{"compound": "Mg3SbI3", "space_group": "No. 221", "method": "r2SCAN+rVV10", "electron DOS mass [m0]": 0.35, "lightest principal electron mass [m0]": 0.23, "heaviest principal electron mass [m0]": 0.23, "vertical energy gap from the conduction band edge to the next band up [eV]": 0.00, "valence-band DOS effective mass [m0]": 1.24, "smallest principal effective mass of holes [m0]": 0.58}
{"compound": "SnGeO3", "space_group": "C2/m", "method": "DFT-r2SCAN", "electron DOS mass [m0]": 0.88, "lightest principal electron mass [m0]": 0.45, "heaviest principal electron mass [m0]": 1.63, "vertical energy gap from the conduction band edge to the next band up [eV]": 0.96, "valence-band DOS effective mass [m0]": 0.91, "smallest principal effective mass of holes [m0]": 0.33}
{"compound": "InSeI", "space_group": "No. 156", "method": "DFT-r2SCAN", "electron DOS mass [m0]": 0.18, "lightest principal electron mass [m0]": 0.18, "heaviest principal electron mass [m0]": 0.21, "vertical energy gap from the conduction band edge to the next band up [eV]": 4.12, "valence-band DOS effective mass [m0]": 3.61, "smallest principal effective mass of holes [m0]": 1.29}
{"compound": "CrSeI", "space_group": "No. 59", "method": "r2SCAN+rVV10", "electron DOS mass [m0]": 2.71, "lightest principal electron mass [m0]": 0.25, "heaviest principal electron mass [m0]": 15.87, "vertical energy gap from the conduction band edge to the next band up [eV]": 0.07, "valence-band DOS effective mass [m0]": 0.68, "smallest principal effective mass of holes [m0]": 0.11}
{"compound": "KCrTe", "space_group": "No. 129", "method": "r2SCAN+rVV10", "electron DOS mass [m0]": 0.18, "lightest principal electron mass [m0]": 0.19, "heaviest principal electron mass [m0]": 0.19, "vertical energy gap from the conduction band edge to the next band up [eV]": 0.93, "valence-band DOS effective mass [m0]": 3.34, "smallest principal effective mass of holes [m0]": 0.68}
{"compound": "t-ZrO2", "method": "DFT-r2SCAN", "electron DOS mass [m0]": 1.00, "lightest principal electron mass [m0]": 0.68, "heaviest principal electron mass [m0]": 2.35, "vertical energy gap from the conduction band edge to the next band up [eV]": 0.50, "valence-band DOS effective mass [m0]": 8.02, "smallest principal effective mass of holes [m0]": 0.89}
{"compound": "LaIn2I5", "space_group": "P21/m", "method": "r2SCAN+rVV10", "electron DOS mass [m0]": 3.77, "lightest principal electron mass [m0]": 2.79, "vertical energy gap from the conduction band edge to the next band up [eV]": 0.17, "valence-band DOS effective mass [m0]": 1.54, "smallest principal effective mass of holes [m0]": 0.33, "VB1–VB2 splitting at the VBM [eV]": 0.18}
{"compound": "SrCu2O2", "space_group": "No. 141", "method": "r2SCAN+rVV10", "electron DOS mass [m0]": 0.34, "lightest principal electron mass [m0]": 0.31, "heaviest principal electron mass [m0]": 0.48, "vertical energy gap from the conduction band edge to the next band up [eV]": 0.14, "valence-band DOS effective mass [m0]": 3.24, "smallest principal effective mass of holes [m0]": 1.29}
{"compound": "Cs3AuCN2", "space_group": "No. 47", "method": "r2SCAN+rVV10", "electron DOS mass [m0]": 0.60, "lightest principal electron mass [m0]": 0.45, "heaviest principal electron mass [m0]": 0.76, "vertical energy gap from the conduction band edge to the next band up [eV]": 2.38, "valence-band DOS effective mass [m0]": 11.33, "smallest principal effective mass of holes [m0]": 3.95}
{"compound": "CaNH", "space_group": "No. 160", "method": "DFT-r2SCAN", "electron DOS mass [m0]": 1.19, "lightest principal electron mass [m0]": 0.44, "heaviest principal electron mass [m0]": 0.52, "vertical energy gap from the conduction band edge to the next band up [eV]": 4.44, "valence-band DOS effective mass [m0]": 1.36, "smallest principal effective mass of holes [m0]": 0.80}
{"compound": "MgGa2Si2O8", "space_group": "No. 64", "method": "DFT-r2SCAN", "electron DOS mass [m0]": 0.36, "lightest principal electron mass [m0]": 0.35, "heaviest principal electron mass [m0]": 0.38, "vertical energy gap from the conduction band edge to the next band up [eV]": 2.76, "valence-band DOS effective mass [m0]": 4.79, "smallest principal effective mass of holes [m0]": 0.92}
{"compound": "NaSbI4", "space_group": "C2/m", "method": "DFT-r2SCAN", "electron DOS mass [m0]": 0.53, "lightest principal electron mass [m0]": 0.18, "heaviest principal electron mass [m0]": 2.49, "vertical energy gap from the conduction band edge to the next band up [eV]": 0.52, "valence-band DOS effective mass [m0]": 4.34, "smallest principal effective mass of holes [m0]": 1.43}
{"compound": "TlVO3", "space_group": "No. 148", "method": "r2SCAN+rVV10", "electron DOS mass [m0]": 4.78, "lightest principal electron mass [m0]": 1.79, "heaviest principal electron mass [m0]": 2.91, "vertical energy gap from the conduction band edge to the next band up [eV]": 0.18, "valence-band DOS effective mass [m0]": 0.92, "smallest principal effective mass of holes [m0]": 0.74}
{"compound": "ilmenite-type ZnGeO3", "space_group": "No. 148", "method": "DFT-r2SCAN", "electron DOS mass [m0]": 0.26, "lightest principal electron mass [m0]": 0.26, "heaviest principal electron mass [m0]": 0.27, "vertical energy gap from the conduction band edge to the next band up [eV]": 3.75, "valence-band DOS effective mass [m0]": 10.90, "smallest principal effective mass of holes [m0]": 1.82}
{"compound": "double perovskite Ba2LuSbO6", "method": "DFT-r2SCAN", "electron DOS mass [m0]": 0.37, "lightest principal electron mass [m0]": 0.38, "heaviest principal electron mass [m0]": 0.38, "vertical energy gap from the conduction band edge to the next band up [eV]": 0.97, "valence-band DOS effective mass [m0]": 9.01, "smallest principal effective mass of holes [m0]": 2.73}
{"compound": "cubic PbTiO3", "method": "DFT-r2SCAN", "electron DOS mass [m0]": 5.944, "lightest principal electron mass [m0]": 0.75, "heaviest principal electron mass [m0]": 0.75, "vertical energy gap from the conduction band edge to the next band up [eV]": 0.00, "valence-band DOS effective mass [m0]": 1.116, "smallest principal effective mass of holes [m0]": 0.481}